Simulation summary

At the r2SCAN level, the (111) surface plane of NbGe2 [No. 70] shows a work function of 4.6 eV. According to r2SCAN, the (100) surface plane of Li2CN2 [No. 139] has a surface energy of 0.4 J/m². At the HSE06+D3 level, K2TeSe [No. 62] shows a formation energy of -1.1 eV per atom. At the r2SCAN+U level, Al2GeV2O10 [No. 63] shows a density of 4.00 g/cm³ and an energy above competing phases of 71 meV/atom. At the Boltzmann equation in PET-MAD, on a structure that the potential relaxed and DFT didn't level, Al2GaInZnAs4Se [No. 160] (temperature: 300) shows a share of the lattice thermal conductivity that is tunnelling between modes at 300 K by the Boltzmann equation in a learned potential of 0.90 %, a share of the heat-carrying phonons' scattering that is by four-phonon collisions at 300 K by the Boltzmann equation in a learned potential of 13.2 %, a free path beyond which half of the heat is carried at 300 K by the Boltzmann equation in a learned potential of 92.3 nm, a lattice thermal conductivity along a at 300 K by the Boltzmann equation in a learned potential of 16.51 W/(m K), a lattice thermal conductivity along b at 300 K by the Boltzmann equation in a learned potential of 16.51 W/(m K) and a lattice thermal conductivity along c at 300 K by the Boltzmann equation in a learned potential of 8.46 W/(m K). At the an independent-particle absorption spectrum (r2SCAN+U) level, CuLu2O4 [No. 139] shows a limiting solar efficiency of a film 100 nm thick of 10.1 %. At the vdW-DF3-opt2 level, InY2Te4 [No. 160] (spin polarisation off) shows a volume of 33 Å³ per atom. According to HSE06, ScBiO4 [No. 119] has a magnetic moment of 0.0 μB per atom. According to r2SCAN+U, TcCr2O6 [No. 136] has a density of 5.43 g/cm³, an energy above competing phases of -14 meV/atom and a states at Fermi level of 0.16 per eV per atom. At the r2SCAN level, CoNaGeO4 [No. 11] shows a formation energy of -1.7 eV per atom. According to r2SCAN+rVV10, Sc5SbTe5 [No. 12] has a density of 5.50 g/cm³, an energy above competing phases of 25 meV/atom, a cohesive energy of 4.68 eV/atom and a states at Fermi level of 0.41 per eV per atom. At the a thermal average over PBEsol's bands (fitted to HSE06's) level, K2Ge2O3 [I213] (carriers: both) shows a holes' conductivity mass on HSE06's bands of 0.348 mₑ.